When ScGdRb2O4 [P2/c, no. 13] is calculated with r2SCAN+rVV10, the calculated density is 5.69 g cm⁻³, the energy above the convex hull of competing phases is 22 meV per atom and the cohesive energy (E_coh) is 5.64 eV atom⁻¹.
When the ordered Mg0.5Zn0.5S(320) surface [Pna2_1, no. 33] is calculated with DFT (r2SCAN), the surface energy per unit area is 0.6 J m-2.
When ZnGe8N10 [R-3, no. 148] is calculated with DFT (r2SCAN), the calculated density is 4.91 g cm⁻³, the energy above the convex hull of competing phases is 157 meV per atom and the cohesive energy (E_coh) is 4.27 eV atom⁻¹.
We ran DFT (r2SCAN) on CaBe2Ge2-type Ir2NdSi2 (remark: 4f moments left out) and found that its net spin moment is 0.0 μ_B/atom.
We ran DFT (r2SCAN) on Al5Co6Mn [Cmmm, no. 65] and found that its calculated density is 6.58 g cm⁻³, its energy above the convex hull of competing phases is 16 meV per atom, its cohesive energy (E_coh) is 4.59 eV atom⁻¹ and its D(EF) is 0.37 per eV per atom.
When Ga12IrSm4 [Im-3m, no. 229] is calculated with DFT (r2SCAN) (remark: 4f levels left out), the theoretical band gap Eg is 0.0 eV.
We ran DFT (r2SCAN) on sodium tetratitanate [P-3c1, no. 165] and found that its bulk modulus B0 is 112 GPa.
We ran DFT (r2SCAN) on LaCoGe [P4/nmm] (no spin) and found that its formation energy is -0.5 eV atom⁻¹.
We ran hybrid DFT (HSE06) on Ba2Sr3O(O2)4 [I4/mmm] and found that its theoretical band gap Eg is 3.4 eV.
We ran r2SCAN+rVV10 on the PtGe5As2(011) surface [P-1, no. 2] and found that its workfunction is 4.9 eV.
We ran DFT (r2SCAN) on the Hf8O15(010) surface [P1, no. 1] (remark: may be polar) and found that its surface energy per unit area is 1.5 J m-2.
When Nb3HfGe4Sb3Te [P4mm, no. 99] is calculated with DFT (r2SCAN), the formation energy is -0.4 eV atom⁻¹.
We ran DFT (r2SCAN) on RbNb4O10 [P-1] and found that its bulk modulus B0 is 38 GPa.
When Sm3BCN4 [Imm2] is calculated with DFT (r2SCAN), the cell volume per atom is 13 Å3/atom.
We ran DFT (r2SCAN) on the RuNi8(411) surface [I4/mmm, no. 139] and found that its surface energy per unit area is 2.4 J m-2.
When the TlIn3O8H4(10-1) surface [P-1, no. 2] is calculated with HSE06, as a correction to r2SCAN+rVV10 (remark: from the mean of two faces 0.3 eV apart; about 0.5 eV less on a face of like energy; the crystal distorts in a learned potential), the HSE06 ionization potential of the most stable surface is 7.83 eV and the electron affinity (EA) from the HSE06 hybrid functional is 5.05 eV.
When Cd3Te2S [P3m1, no. 156] is calculated with DFT (r2SCAN), the calculated density is 5.44 g cm⁻³, the energy above the convex hull of competing phases is 46 meV per atom and the cohesive energy (E_coh) is 2.39 eV atom⁻¹.
We ran DFT (r2SCAN) on Ho2PbTe4 [Pnma, no. 62] and found that its elastic shear modulus is 19 GPa and its Young's modulus E is 49 GPa.
When ScSm2Si2 [P4/mbm, no. 127] is calculated with DFT (r2SCAN) (remark: 4f moments left out), the max. atomic moment is 0.17 μB, the saturation magnetization is 0.06 T, the unsigned degree of spin polarisation at EF is 11 % and the FM stabilisation energy against the most favourable competing order is 12 meV per magnetic atom.
We ran r2SCAN+rVV10 on KS9 [C2] and found that its cell volume per atom is 26 Å3/atom.
When PdTi16V7O40 [P-1] is calculated with r2SCAN+U, the elastic shear modulus is 80 GPa and the Young's modulus E is 210 GPa.
We ran r2SCAN+rVV10 on Ta3InCdHgTl2O14 [C2/c, no. 15] and found that its formation energy is -2.1 eV atom⁻¹.
When SnPd5Te2 [I4/mmm, no. 139] is calculated with DFT (r2SCAN), the formation energy is -0.3 eV atom⁻¹.
We ran r2SCAN+rVV10 on Cd2Ga3As3Se2 [Imm2] and found that its hydrogenic donor binding energy is 5.4 meV, its aB* of a hydrogen-like donor is 108.5 Å and its static relative permittivity εr screening a point charge is 12.4.
We ran r2SCAN+rVV10 on MgLiCl3 [R3c, no. 161] and found that its calculated density is 2.35 g cm⁻³, its energy above the convex hull of competing phases is 19 meV per atom and its cohesive energy (E_coh) is 3.63 eV atom⁻¹.
When Sn2Th2Sr3As6 [P-3m1, no. 164] is calculated with HSEsol, the net spin moment is 0.0 μ_B/atom.
We ran DFT (r2SCAN) on the BiYO3(01-12) surface [R3c, no. 161] and found that its surface energy per unit area is 0.8 J m-2.
We ran r2SCAN+rVV10 on NbLi3S4 [I-43m, no. 217] and found that its formation energy is -1.4 eV atom⁻¹.
We ran the study of doping limits (r2SCAN+rVV10, against HSE06's band edges) on InHgCuTe3 [Cm, no. 8] and found that its n-type Fermi-level pinning position below the conduction band edge is 0.14 eV and its E_pin(p-type) − E_VBM is -0.05 eV.
We ran r2SCAN+U on Mn3Ba2Cs2TeO12 [P-3m1, no. 164] and found that its bulk modulus B0 is 61 GPa.
We ran DFT (r2SCAN) on the AuW2Ti(210) surface [P4_2/mmc, no. 131] and found that its workfunction is 4.4 eV.
We ran DFT (r2SCAN) on Re3ScN6 [P6_3/mcm, no. 193] and found that its calculated density is 10.11 g cm⁻³, its energy above the convex hull of competing phases is -156 meV per atom and its cohesive energy (E_coh) is 6.18 eV atom⁻¹.